DFT results

amorphous InGaZnO4 with an O vacancy, quenched at a rate of 3 K/ps (mean over sites) was studied in HSE06 (relaxed in HSE06) (remark: a learned potential made the glass; not checked against measurements), where its minimum single-hop barrier for vacancy migration, q = +2 equals 0.68 eV.
interstitial molecular H2 in amorphous In-Ga-Zn-O with In:Ga:Zn of 5:1:6 (mean over sites beside voids) was studied in r²SCAN (remark: a learned potential made the glass; not checked against measurements), where its smallest single-jump activation barrier for converting H2 into one metal-coordinated H and one OH (q = 0) equals 0.42 eV and its lowest single-hop diffusion barrier for H2 (q = 0) equals 1.05 eV.